Simulation summary

Task: estimate the DFT (r2SCAN) result for SnPb3STe3 [Pmm2].
Answer: calculated band-gap energy 0.32 eV

Task: estimate the TPSSh result for monoclinic GaAlB₂N₄ [Cm, monoclinic] (-2.4% biaxial strain in the (100) plane).
Answer: calculated band-gap energy 4.63 eV